Computed values

With r2SCAN meta-GGA, we obtain for Ti2TaNb (Cmcm) an average Bader volume of Ti of 13.4 Å³, an average Bader volume of Ta of 22.9 Å³ and an average Bader volume of Nb of 21.1 Å³.
Calculations on TlHgMnCl5 (C2/c) with r2SCAN+U+rVV10 yield an average net Bader charge per Tl atom of 0.78 e, an average net Bader charge per Hg atom of 0.97 e, an average net Bader charge per Mn atom of 1.41 e and an average net Bader charge per Cl atom of -0.63 e.